Relaxed structures from a DFT study of these cases:
- Mg on Ga's site with added H near the interface of Si3N4 on the polar faces of GaN
- Mg on Ga's site near the interface of Si3N4 on the polar faces of GaN

They can include metastable forms and reference structures, such as a clean host or a free molecule. Learned potentials proposed many of the starting structures, and made any amorphous part.

A periodic cell (Ga74H21MgN146Si50, net moment 1 μB), relaxed in r2SCAN:
292
Lattice="11.4786 0 0 -0.4415 11.4701 0 -0.2932 -0.2245 23.9293" pbc="T T T"
H 7.226 10.315 0.006
N 10.167 1.231 0.435
N 0.035 6.636 0.536
N 9.181 4.409 0.678
N 6.989 1.97 0.779
N 3.841 2.721 0.836
N 0.756 3.581 0.834
N 6.131 4.987 0.754
N 3.064 5.779 0.837
N 2.178 8.861 0.795
N 10.535 9.639 0.755
N 4.302 11.095 0.777
N 8.304 7.362 0.912
N 5.263 8.082 0.877
N 1.681 0.464 1.001
N 7.416 10.409 0.992
Ga 8.724 2.515 1.258
Ga 9.224 10.975 1.315
Ga 0.324 1.761 1.398
Ga 5.707 3.188 1.413
Ga 10.941 4.896 1.42
Ga 4.753 6.266 1.415
Ga 1.789 7.025 1.359
Ga 10.128 7.838 1.359
Ga 0.825 10.107 1.378
Ga 6.546 0.281 1.454
Ga 3.466 0.935 1.49
Ga 2.585 4.102 1.469
Ga 7.845 5.57 1.456
Ga 6.997 8.619 1.549
Ga 3.926 9.336 1.492
N 0.359 1.744 3.336
N 8.797 2.513 3.262
N 10.967 4.833 3.326
N 1.701 7.102 3.327
N 10.111 7.858 3.307
N 0.826 10.149 3.317
N 9.216 10.952 3.276
N 6.533 0.207 3.396
N 3.473 0.956 3.407
N 5.655 3.266 3.363
N 2.571 4.012 3.402
N 7.875 5.552 3.363
N 4.817 6.324 3.375
N 6.997 8.626 3.442
N 3.91 9.373 3.401
Ga 1.684 0.459 4.02
Ga 10.079 1.24 4.005
Ga 7.013 2.005 3.973
Ga 3.906 2.756 4.042
Ga 0.804 3.53 4.013
Ga 9.21 4.281 3.989
Ga 6.108 5.04 4.028
Ga 3.028 5.822 3.995
Ga -0.042 6.603 4.032
Ga 8.341 7.341 4.033
Ga 2.127 8.865 4.021
Ga 10.526 9.667 3.987
Ga 7.457 10.429 4.011
Ga 5.235 8.089 4.063
Ga 4.354 11.156 4.068
N 7.008 1.992 5.932
N 9.216 4.285 5.931
N 3.042 5.806 5.946
N -0.002 6.528 5.93
N 8.263 7.329 5.928
N 10.553 9.741 5.893
N 1.705 0.471 5.963
N 10.088 1.25 5.952
N 3.906 2.747 5.978
N 0.818 3.496 5.953
N 6.109 5.024 5.96
N 5.209 8.108 5.987
N 2.124 8.884 5.958
N 7.455 10.421 5.953
N 4.345 11.167 5.998
Ga 6.568 0.21 6.604
Ga 3.454 0.974 6.632
Ga 0.38 1.732 6.63
Ga 8.764 2.512 6.591
Ga 5.676 3.249 6.6
Ga 2.578 4.032 6.603
Ga 10.993 4.801 6.586
Ga 7.88 5.574 6.561
Ga 4.794 6.306 6.602
Ga 1.706 7.078 6.587
Mg 10.106 7.884 6.592
Ga 7.005 8.617 6.572
Ga 3.884 9.375 6.615
Ga 0.794 10.159 6.62
Ga 9.23 10.918 6.602
N 8.76 2.505 8.541
N 5.669 3.242 8.547
N 10.997 4.796 8.543
N 7.883 5.573 8.503
N 4.793 6.294 8.548
N 1.723 7.094 8.534
N 6.996 8.633 8.52
N 6.55 0.2 8.561
N 3.45 0.975 8.581
N 0.393 1.732 8.599
N 2.58 4.024 8.559
N 10.116 7.923 8.633
N 3.891 9.363 8.552
N 0.821 10.16 8.594
N 9.218 10.921 8.567
Ga 9.209 4.313 9.127
Ga -0.062 6.622 9.142
Ga 8.354 7.369 9.124
Ga 5.239 8.089 9.14
Ga 10.087 1.232 9.195
Ga 6.997 1.984 9.19
Ga 3.9 2.759 9.22
Ga 0.832 3.523 9.241
Ga 6.137 5.026 9.157
Ga 3.015 5.81 9.197
Ga 2.13 8.863 9.22
Ga 7.451 10.399 9.182
Ga 4.321 11.145 9.176
Ga 1.71 0.447 9.288
Ga 10.545 9.674 9.287
N 10.067 1.247 11.137
N 9.2 4.342 11.055
N 6.144 4.986 11.11
N 3.01 5.803 11.146
N -0.048 6.629 11.072
N 8.336 7.375 11.051
N 5.245 8.05 11.079
N 4.28 11.096 11.113
N 6.995 1.961 11.159
N 3.899 2.76 11.175
N 0.831 3.527 11.241
N 2.146 8.835 11.182
N 7.435 10.395 11.155
N 1.726 0.433 11.276
N 10.56 9.753 11.338
Ga 6.482 0.153 11.711
Ga 8.777 2.567 11.697
Ga 10.964 4.868 11.653
Ga 7.872 5.625 11.717
Ga 4.8 6.253 11.703
Ga 10.094 7.898 11.719
Ga 6.999 8.589 11.705
Ga 3.931 9.283 11.747
Ga 5.673 3.221 11.773
Ga 1.679 7.05 11.818
Ga 3.499 0.968 11.86
Ga 0.353 1.714 11.854
Ga 2.604 4.055 11.921
Ga 9.133 11.001 11.865
Ga 0.927 10.106 12.01
H 0.205 1.524 13.393
N 6.1 -0.026 13.543
H 3.814 1.133 13.451
N 8.942 2.945 13.554
N 10.792 5.193 13.591
N 8.079 5.77 13.639
N 5.011 6.096 13.603
N 9.999 7.814 13.628
N 6.983 8.281 13.6
N 1.406 7.119 13.746
N 4.06 8.672 13.748
N 2.952 4.264 13.801
N 9.02 -0.011 13.937
N 5.579 3.13 13.864
H -0.015 4.528 14.005
N 1.575 9.809 13.965
H 6.55 3.373 14.091
Si 9.148 4.567 14.083
Si 8.403 7.414 14.144
H 4.265 9.612 14.124
Si 5.497 7.603 14.194
Si -0.218 6.83 14.26
H 0.442 2.652 14.448
Si 4.558 4.64 14.352
Si 2.387 8.328 14.481
H 9.318 10.959 14.479
Si 5.578 1.311 14.555
Si 6.955 11.163 14.616
Si 8.824 1.705 14.71
N 0.55 3.384 15.157
N 7.241 1.362 15.273
Si 2.174 3.891 15.264
Si 0.895 10.586 15.253
N 1.516 0.794 15.508
N 10.669 10.63 15.679
N 9.202 4.319 15.753
N 4.648 0.438 15.903
N 10.087 1.824 15.913
N 3.364 2.723 15.852
N 5.694 7.634 15.909
N 8.471 7.85 15.857
N 6.588 10.162 15.929
N -0.385 6.778 16.016
N 4.71 4.817 16.089
Si 10.61 3.447 16.172
N 2.805 8.03 16.175
Si -0.109 0.793 16.275
Si 3.016 1.16 16.28
H 9.048 5.112 16.361
N 1.954 5.239 16.4
Si 7.039 8.575 16.437
Si 9.807 7.572 16.893
Si 4.377 7.913 16.902
N 1.289 10.02 16.901
Si 5.267 10.85 16.913
Si 4.537 3.325 16.978
H 6.413 2.036 17.054
Si 0.502 5.74 17.148
Si 3.449 5.378 17.201
Si -0.364 10.185 17.297
N 4.25 9.562 17.538
N 11.074 4.192 17.616
Si 2.513 9.154 17.598
N 5.694 2.342 17.718
H 6.809 6.033 17.84
N 2.589 1.335 17.932
N 10.305 8.902 17.942
N -0.148 0.303 18.004
N 9.399 6.422 18.088
N 4.065 6.681 18.104
N 6.856 0.105 18.174
N 3.498 3.985 18.202
N 7.088 8.751 18.154
H 2.029 0.598 18.334
H 8.752 2.124 18.629
N 0.608 6.731 18.59
Si 7.928 5.979 18.793
Si 2.671 2.715 18.936
Si 7.372 10.343 18.877
Si 10.061 3.872 19.049
Si 5.921 1.259 19.147
N 9.637 2.19 19.126
N 8.355 4.413 19.335
N 2.111 8.834 19.338
Si 10.357 0.668 19.412
Si 10.569 6.495 19.369
N 8.978 10.654 19.507
Si 10.112 9.279 19.642
Si 6.504 8.11 19.717
Si 4.277 6.262 19.823
Si 1.608 7.252 19.939
N 4.979 -0.078 19.957
N 1.303 3.01 19.984
N 3.804 2.287 20.131
N 10.929 4.961 20.077
N 5.429 4.889 20.168
N 7.501 6.848 20.249
N 2.566 5.843 20.275
N 9.906 7.754 20.318
N 4.897 7.909 20.276
N 6.64 9.74 20.318
N 6.397 2.46 20.368
Si 7.114 4.025 20.433
N 2.14 0.301 20.514
Si 1.125 4.643 20.61
N -0.027 9.872 20.601
Si 1.719 10.044 20.58
Si 4.895 3.355 20.75
Si 3.773 0.726 20.794
Si 4.785 9.721 20.8
N 10.983 0.92 21.135
Si 1.122 1.577 21.052
H -0.389 10.69 21.108
Si 8.7 7.36 21.467
H 0.164 8.213 21.521
N 0.711 7.353 21.565
N 3.139 9.864 21.682
Si 7.268 10.083 21.912
N 8.361 0.279 22.149
N 7.359 4.294 22.171
N 0.78 4.81 22.322
N 8.219 8.741 22.316
N 4.512 3.629 22.41
N 9.55 6.015 22.36
N 5.536 10.135 22.406
H 7.56 0.813 22.507
N 4.066 0.925 22.478
Si 9.797 1.256 22.486
N 10.114 3.027 22.516
N 1.649 2.241 22.573
H 5.487 6.117 22.552
Si -0.158 6.225 22.648
Si 8.963 4.393 22.834
Si 5.783 4.722 22.936
Si 3.437 2.4 23.045
Si 0.365 3.341 23.041
Si 4.061 10.816 22.953
H 1.952 8.616 23.703
H 10.141 9.376 23.665
H 7.962 7.294 23.831
H 5.003 7.908 23.787

A periodic cell (Ga74H21MgN146Si50, charge -1), relaxed in r2SCAN:
292
Lattice="11.4786 0 0 -0.4415 11.4701 0 -0.2932 -0.2245 23.9293" pbc="T T T"
H 7.235 10.308 0.013
N 10.162 1.231 0.438
N 0.034 6.63 0.541
N 9.184 4.403 0.679
N 1.688 0.433 0.824
N 6.993 1.965 0.787
N 3.84 2.713 0.838
N 0.764 3.564 0.833
N 6.133 4.979 0.761
N 3.061 5.774 0.849
N 2.17 8.856 0.82
N 10.539 9.633 0.78
N 4.303 11.091 0.78
N 8.308 7.356 0.923
N 5.264 8.077 0.887
N 7.416 10.405 1
Ga 8.736 2.499 1.258
Ga 9.232 10.97 1.318
Ga 0.406 1.675 1.362
Ga 5.695 3.17 1.413
Ga 10.951 4.873 1.421
Ga 4.752 6.261 1.418
Ga 1.789 7.029 1.365
Ga 10.137 7.842 1.37
Ga 0.844 10.183 1.383
Ga 6.532 0.275 1.453
Ga 3.369 0.9 1.458
Ga 2.585 4.089 1.468
Ga 7.848 5.562 1.461
Ga 3.917 9.336 1.494
Ga 6.999 8.615 1.554
N 0.358 1.738 3.333
N 8.795 2.506 3.267
N 10.967 4.825 3.33
N 1.701 7.09 3.337
N 10.109 7.846 3.319
N 0.823 10.125 3.345
N 9.216 10.944 3.284
N 6.533 0.2 3.4
N 3.474 0.949 3.402
N 5.655 3.259 3.367
N 2.571 4.004 3.406
N 7.874 5.544 3.37
N 4.818 6.317 3.382
N 6.997 8.619 3.449
N 3.91 9.365 3.408
Ga 1.682 0.446 3.995
Ga 10.091 1.236 3.995
Ga 7.014 1.997 3.966
Ga 3.901 2.735 4.031
Ga 0.802 3.508 4.003
Ga 9.212 4.272 3.986
Ga 6.106 5.031 4.026
Ga 3.026 5.81 3.992
Ga -0.042 6.593 4.032
Ga 8.342 7.334 4.034
Ga 2.118 8.86 4.022
Ga 10.536 9.66 3.992
Ga 7.459 10.426 4.008
Ga 5.232 8.086 4.061
Ga 4.344 11.157 4.058
N 7.007 1.987 5.934
N 9.216 4.279 5.934
N 3.042 5.799 5.95
N -0.003 6.521 5.936
N 8.262 7.323 5.934
N 10.546 9.732 5.906
N 1.704 0.465 5.962
N 10.086 1.244 5.955
N 3.905 2.741 5.979
N 0.818 3.49 5.954
N 6.109 5.017 5.963
N 5.209 8.102 5.992
N 2.126 8.875 5.968
N 7.452 10.416 5.957
N 4.344 11.161 6
Ga 6.564 0.205 6.597
Ga 3.45 0.967 6.622
Ga 0.381 1.723 6.62
Ga 8.764 2.505 6.586
Ga 5.672 3.242 6.594
Ga 2.578 4.024 6.596
Ga 10.995 4.793 6.582
Ga 7.88 5.567 6.558
Ga 4.793 6.3 6.598
Ga 1.707 7.072 6.585
Mg 10.105 7.877 6.591
Ga 7.004 8.612 6.569
Ga 3.883 9.37 6.611
Ga 0.793 10.155 6.611
Ga 9.228 10.914 6.599
N 8.759 2.502 8.543
N 5.669 3.238 8.548
N 10.996 4.792 8.546
N 7.882 5.569 8.505
N 4.793 6.29 8.549
N 1.722 7.089 8.538
N 6.995 8.63 8.523
N 6.549 0.197 8.563
N 3.449 0.971 8.581
N 0.392 1.728 8.6
N 2.58 4.02 8.559
N 10.114 7.918 8.637
N 3.891 9.36 8.554
N 0.821 10.157 8.595
N 9.216 10.918 8.571
Ga 9.209 4.309 9.124
Ga -0.062 6.616 9.139
Ga 8.353 7.365 9.121
Ga 5.238 8.086 9.136
Ga 10.087 1.229 9.191
Ga 6.996 1.98 9.186
Ga 3.899 2.754 9.214
Ga 0.832 3.518 9.236
Ga 6.136 5.022 9.153
Ga 3.014 5.805 9.194
Ga 2.129 8.86 9.216
Ga 7.45 10.396 9.178
Ga 4.32 11.142 9.171
Ga 1.709 0.443 9.282
Ga 10.545 9.672 9.28
N 10.066 1.246 11.138
N 9.199 4.341 11.056
N 6.143 4.985 11.11
N 3.009 5.802 11.146
N -0.049 6.627 11.073
N 8.335 7.374 11.051
N 5.245 8.049 11.079
N 4.28 11.095 11.113
N 6.995 1.96 11.159
N 3.898 2.759 11.175
N 0.831 3.526 11.242
N 2.144 8.834 11.183
N 7.433 10.394 11.156
N 1.726 0.432 11.277
N 10.559 9.752 11.338
Ga 6.482 0.152 11.709
Ga 8.776 2.566 11.695
Ga 10.963 4.867 11.651
Ga 7.872 5.623 11.716
Ga 4.8 6.252 11.7
Ga 10.093 7.897 11.716
Ga 6.998 8.588 11.703
Ga 3.93 9.282 11.743
Ga 5.672 3.22 11.77
Ga 1.678 7.049 11.816
Ga 3.499 0.967 11.857
Ga 0.353 1.713 11.852
Ga 2.604 4.054 11.918
Ga 9.133 10.999 11.86
Ga 0.926 10.105 12.008
H 0.206 1.524 13.392
N 6.1 -0.024 13.542
H 3.819 1.136 13.451
N 8.942 2.947 13.553
N 10.791 5.195 13.591
N 8.078 5.772 13.639
N 5.011 6.099 13.602
N 9.997 7.815 13.626
N 6.982 8.282 13.598
N 1.404 7.121 13.746
N 4.058 8.674 13.747
N 2.95 4.268 13.799
N 9.019 -0.008 13.938
N 5.577 3.132 13.862
H -0.017 4.531 14.005
N 1.573 9.811 13.966
H 6.548 3.374 14.089
Si 9.148 4.569 14.082
Si 8.402 7.416 14.144
H 4.264 9.614 14.121
Si 5.495 7.606 14.193
Si -0.219 6.833 14.26
H 0.444 2.653 14.449
Si 4.557 4.643 14.35
Si 2.385 8.33 14.482
H 9.318 10.961 14.48
Si 5.573 1.313 14.553
Si 6.953 11.168 14.616
Si 8.824 1.708 14.709
N 0.55 3.388 15.155
N 7.239 1.367 15.27
Si 2.173 3.897 15.264
Si 0.894 10.589 15.255
N 1.516 0.797 15.506
N 10.669 10.634 15.681
N 3.364 2.727 15.847
N 9.201 4.322 15.751
N 4.647 0.442 15.901
N 10.088 1.828 15.911
N 5.693 7.639 15.908
N 8.47 7.855 15.856
N 6.586 10.166 15.928
N -0.387 6.783 16.015
N 4.708 4.822 16.085
Si 10.609 3.451 16.172
N 2.803 8.033 16.175
Si -0.109 0.797 16.279
Si 3.016 1.165 16.279
H 9.047 5.114 16.36
N 1.952 5.245 16.397
Si 7.038 8.58 16.439
Si 9.806 7.579 16.896
Si 4.375 7.918 16.902
N 1.29 10.023 16.901
Si 5.268 10.855 16.916
Si 4.536 3.33 16.976
H 6.413 2.042 17.052
Si 3.448 5.383 17.2
Si 0.5 5.745 17.151
Si -0.363 10.192 17.302
N 4.249 9.567 17.534
N 11.072 4.2 17.612
Si 2.511 9.158 17.604
N 5.693 2.347 17.713
H 6.812 6.038 17.835
N 2.59 1.342 17.928
N 10.304 8.908 17.942
N -0.147 0.31 18.005
N 9.398 6.428 18.088
N 4.065 6.686 18.101
N 6.855 0.112 18.171
N 3.496 3.991 18.195
N 7.087 8.758 18.153
H 2.045 0.601 18.342
H 8.744 2.129 18.647
N 0.607 6.738 18.589
Si 7.927 5.983 18.793
Si 2.67 2.722 18.934
Si 7.372 10.352 18.879
Si 10.061 3.878 19.05
Si 5.914 1.266 19.147
N 9.641 2.197 19.121
N 8.354 4.417 19.332
N 2.108 8.84 19.338
Si 10.362 0.677 19.422
Si 10.568 6.503 19.372
N 8.979 10.663 19.504
Si 10.111 9.288 19.646
Si 6.503 8.117 19.72
Si 4.278 6.267 19.825
N 4.976 -0.072 19.949
Si 1.605 7.258 19.944
N 1.296 3.019 19.961
N 3.811 2.293 20.12
N 10.927 4.968 20.074
N 5.428 4.892 20.162
N 7.5 6.852 20.246
N 2.567 5.851 20.272
N 9.901 7.762 20.318
N 4.896 7.915 20.272
N 6.639 9.747 20.316
N 6.4 2.466 20.364
Si 7.116 4.029 20.436
N 2.142 0.311 20.508
Si 1.122 4.644 20.614
N -0.027 9.882 20.598
Si 1.719 10.056 20.585
Si 3.776 0.733 20.797
Si 4.895 3.36 20.754
Si 4.781 9.731 20.804
N 10.989 0.928 21.135
Si 1.13 1.591 21.055
H -0.387 10.696 21.113
Si 8.696 7.364 21.471
H 0.166 8.225 21.522
N 0.706 7.36 21.562
N 3.139 9.871 21.676
Si 7.262 10.09 21.917
N 8.364 0.281 22.145
N 7.365 4.294 22.171
N 0.773 4.824 22.32
N 8.207 8.742 22.313
N 4.518 3.631 22.411
N 9.548 6.019 22.359
N 5.53 10.143 22.401
H 7.567 0.814 22.516
N 4.079 0.934 22.471
Si 9.804 1.254 22.507
N 1.678 2.298 22.533
N 10.123 3.029 22.515
H 5.498 6.112 22.557
Si -0.162 6.233 22.657
Si 8.97 4.389 22.838
Si 5.788 4.716 22.946
Si 3.43 2.401 23.049
Si 0.382 3.347 23.045
Si 4.052 10.824 22.964
H 1.939 8.629 23.728
H 10.171 9.386 23.689
H 7.968 7.283 23.842
H 5.004 7.904 23.796

A periodic cell (Ga74H21MgN146Si50, charge -1), relaxed in HSE06:
292
Lattice="11.4786 0 0 -0.4415 11.4701 0 -0.2932 -0.2245 23.9293" pbc="T T T"
H 7.236 10.306 0.015
N 10.164 1.232 0.44
N 0.032 6.631 0.535
N 9.185 4.405 0.677
N 1.689 0.433 0.843
N 6.995 1.964 0.807
N 3.841 2.714 0.836
N 0.765 3.565 0.83
N 6.134 4.979 0.759
N 2.17 8.858 0.828
N 10.539 9.635 0.788
N 4.306 11.088 0.774
N 3.06 5.775 0.869
N 8.31 7.359 0.925
N 5.266 8.077 0.894
N 7.417 10.404 1
Ga 8.739 2.501 1.261
Ga 9.231 10.97 1.322
Ga 0.407 1.678 1.364
Ga 5.695 3.172 1.415
Ga 10.953 4.874 1.415
Ga 4.754 6.261 1.423
Ga 1.786 7.03 1.367
Ga 10.138 7.843 1.374
Ga 0.844 10.183 1.393
Ga 6.534 0.271 1.456
Ga 3.374 0.901 1.457
Ga 2.585 4.086 1.47
Ga 7.849 5.564 1.458
Ga 3.918 9.336 1.497
Ga 7.001 8.615 1.56
N 0.357 1.739 3.336
N 8.797 2.507 3.269
N 10.968 4.825 3.326
N 1.699 7.09 3.34
N 10.109 7.846 3.323
N 9.216 10.945 3.288
N 6.533 0.198 3.403
N 3.477 0.949 3.403
N 5.655 3.26 3.369
N 2.571 4.002 3.408
N 7.875 5.544 3.368
N 4.819 6.317 3.386
N 3.91 9.366 3.412
N 0.822 10.125 3.353
N 6.998 8.619 3.454
Ga 1.684 0.447 3.994
Ga 10.091 1.237 3.998
Ga 7.014 1.997 3.964
Ga 3.902 2.734 4.032
Ga 0.802 3.509 4.004
Ga 9.213 4.273 3.986
Ga 6.108 5.03 4.027
Ga 3.026 5.809 3.99
Ga -0.043 6.592 4.034
Ga 8.342 7.333 4.037
Ga 2.119 8.86 4.026
Ga 10.535 9.659 3.996
Ga 7.459 10.425 4.013
Ga 5.232 8.086 4.065
Ga 4.345 11.156 4.061
N 7.007 1.986 5.934
N 9.215 4.278 5.935
N 3.042 5.798 5.95
N -0.003 6.519 5.938
N 8.261 7.321 5.936
N 10.546 9.731 5.91
N 1.704 0.464 5.962
N 10.086 1.243 5.957
N 3.905 2.74 5.98
N 0.817 3.491 5.955
N 6.109 5.017 5.965
N 5.209 8.101 5.995
N 2.126 8.873 5.971
N 7.452 10.415 5.961
N 4.344 11.159 6.003
Ga 6.564 0.204 6.599
Ga 3.45 0.966 6.623
Ga 0.381 1.723 6.619
Ga 8.763 2.504 6.586
Ga 5.673 3.24 6.594
Ga 2.578 4.024 6.595
Ga 10.994 4.793 6.583
Ga 7.88 5.565 6.56
Ga 4.793 6.299 6.598
Ga 1.707 7.07 6.586
Mg 10.105 7.876 6.595
Ga 7.004 8.611 6.572
Ga 3.884 9.369 6.613
Ga 0.793 10.154 6.61
Ga 9.228 10.913 6.601
N 8.758 2.501 8.543
N 5.668 3.237 8.549
N 10.995 4.79 8.548
N 7.881 5.567 8.508
N 1.721 7.086 8.539
N 6.994 8.628 8.526
N 6.548 0.196 8.565
N 3.45 0.968 8.582
N 0.391 1.728 8.599
N 2.58 4.019 8.559
N 4.792 6.288 8.551
N 10.113 7.915 8.642
N 3.891 9.357 8.557
N 0.819 10.154 8.595
N 9.214 10.916 8.575
Ga 9.208 4.307 9.125
Ga -0.063 6.614 9.14
Ga 8.351 7.362 9.124
Ga 5.238 8.083 9.138
Ga 10.086 1.229 9.189
Ga 6.996 1.979 9.185
Ga 3.898 2.752 9.213
Ga 0.832 3.517 9.233
Ga 6.135 5.02 9.155
Ga 3.014 5.803 9.195
Ga 2.128 8.858 9.214
Ga 7.448 10.395 9.181
Ga 4.321 11.14 9.174
Ga 1.707 0.441 9.278
Ga 10.544 9.669 9.28
N 10.065 1.245 11.136
N 9.2 4.338 11.058
N 6.142 4.98 11.112
N 3.009 5.801 11.148
N -0.051 6.625 11.075
N 8.332 7.371 11.053
N 5.244 8.044 11.082
N 4.282 11.09 11.116
N 6.994 1.959 11.159
N 3.897 2.756 11.174
N 0.832 3.526 11.238
N 2.143 8.832 11.182
N 7.431 10.392 11.162
N 1.723 0.428 11.268
N 10.557 9.748 11.339
Ga 6.48 0.153 11.713
Ga 8.775 2.564 11.696
Ga 10.963 4.864 11.651
Ga 7.872 5.62 11.716
Ga 4.8 6.248 11.704
Ga 10.09 7.893 11.717
Ga 6.997 8.584 11.706
Ga 3.928 9.277 11.741
Ga 0.355 1.712 11.843
Ga 5.668 3.216 11.768
Ga 1.676 7.049 11.817
Ga 3.495 0.962 11.855
Ga 2.605 4.053 11.917
Ga 9.133 10.998 11.854
Ga 0.924 10.104 12.003
H 3.78 1.121 13.448
H 0.21 1.525 13.39
N 6.107 0.002 13.55
N 8.943 2.946 13.553
N 10.794 5.19 13.592
N 8.081 5.765 13.639
N 5.014 6.088 13.605
N 9.991 7.806 13.627
N 6.979 8.272 13.602
N 1.397 7.126 13.747
N 4.055 8.666 13.747
N 2.947 4.27 13.801
N 9.02 0 13.946
N 5.573 3.125 13.873
H -0.018 4.528 14.011
N 1.57 9.81 13.967
H 6.543 3.376 14.093
Si 9.154 4.566 14.079
Si 8.399 7.407 14.146
H 4.263 9.602 14.124
Si 5.492 7.598 14.194
Si -0.224 6.83 14.26
Si 4.551 4.637 14.357
H 0.453 2.652 14.461
Si 2.381 8.332 14.483
H 9.318 10.972 14.487
Si 5.595 1.329 14.573
Si 6.956 11.179 14.623
Si 8.834 1.712 14.714
N 0.556 3.389 15.162
N 7.251 1.372 15.286
Si 2.176 3.905 15.271
Si 0.899 10.591 15.258
N 1.523 0.798 15.513
N 9.206 4.318 15.747
N 10.676 10.642 15.682
N 3.365 2.735 15.849
N 4.655 0.459 15.904
N 10.1 1.831 15.911
N 5.691 7.641 15.907
N 8.466 7.851 15.857
N 6.586 10.17 15.928
N -0.393 6.78 16.014
N 4.699 4.825 16.09
Si 10.615 3.454 16.171
N 2.803 8.036 16.176
Si -0.098 0.8 16.281
Si 3.023 1.173 16.281
H 9.05 5.108 16.356
N 1.947 5.248 16.405
Si 7.035 8.583 16.434
Si 9.804 7.577 16.895
Si 4.376 7.924 16.901
N 1.29 10.024 16.901
Si 5.271 10.862 16.916
Si 4.53 3.334 16.982
H 6.404 2.038 17.056
Si 3.442 5.388 17.204
Si 0.489 5.747 17.152
Si -0.362 10.195 17.3
N 4.246 9.573 17.524
N 11.067 4.209 17.612
Si 2.512 9.158 17.598
N 5.684 2.346 17.715
H 6.812 6.048 17.841
N 2.59 1.351 17.926
N 10.303 8.909 17.936
N -0.143 0.311 18.004
N 9.401 6.428 18.09
N 4.062 6.693 18.101
N 7.084 8.765 18.15
N 6.844 0.116 18.173
N 3.498 3.998 18.204
H 2.044 0.611 18.338
N 0.604 6.743 18.585
H 8.737 2.139 18.688
Si 7.931 5.988 18.796
Si 2.677 2.723 18.94
Si 7.367 10.357 18.874
Si 10.063 3.887 19.049
Si 5.9 1.274 19.149
N 9.652 2.205 19.121
N 8.356 4.423 19.337
N 2.111 8.84 19.333
Si 10.367 0.682 19.422
Si 10.569 6.51 19.374
N 8.978 10.67 19.495
Si 10.108 9.293 19.635
Si 6.504 8.121 19.715
Si 4.278 6.272 19.821
N 4.979 -0.072 19.95
Si 1.603 7.26 19.936
N 1.305 3.027 19.966
N 3.822 2.285 20.116
N 10.933 4.974 20.073
N 5.428 4.898 20.172
N 7.499 6.855 20.245
N 2.565 5.857 20.268
N 9.897 7.77 20.315
N 4.897 7.921 20.267
N 6.641 9.75 20.312
N 6.4 2.477 20.358
Si 7.112 4.043 20.437
N 2.142 0.315 20.502
Si 1.126 4.653 20.612
N -0.024 9.887 20.582
Si 1.721 10.059 20.573
Si 3.776 0.725 20.8
Si 4.899 3.359 20.756
Si 4.785 9.738 20.798
N 10.994 0.93 21.137
Si 1.134 1.598 21.053
H -0.381 10.701 21.096
N 0.695 7.356 21.544
Si 8.694 7.367 21.467
H 0.151 8.216 21.494
N 3.144 9.886 21.663
Si 7.265 10.089 21.911
N 8.373 0.275 22.15
N 7.365 4.298 22.17
N 0.772 4.826 22.318
N 8.201 8.739 22.311
N 4.52 3.626 22.41
N 9.545 6.021 22.354
N 5.533 10.146 22.393
H 7.575 0.81 22.508
N 4.077 0.934 22.472
Si 9.81 1.253 22.512
N 1.68 2.301 22.532
N 10.125 3.028 22.518
H 5.491 6.108 22.557
Si -0.168 6.231 22.648
Si 8.971 4.39 22.837
Si 5.788 4.714 22.943
Si 3.43 2.401 23.047
Si 0.382 3.348 23.042
Si 4.057 10.826 22.958
H 1.935 8.635 23.738
H 10.174 9.388 23.7
H 7.974 7.291 23.846
H 5.007 7.902 23.806
